Calculations on C1 Mn3 (Pnma) with r²SCAN (remark: the magnetic order is undecided) yield a magnetic moment of 0.7 μ_B/atom. With r²SCAN+rVV10, we obtain for S4 Sb1 Sc1 (P1̄) a magnetic moment of 0.0 μ_B/atom. Calculations on O7 Sn1 V2 (Pa3̄) with r²SCAN yield a magnetic moment of 0.0 μ_B/atom. Calculations on B2 Co3 Lu1 (P6/mmm) with r²SCAN yield a magnetic moment of 0.0 μ_B/atom.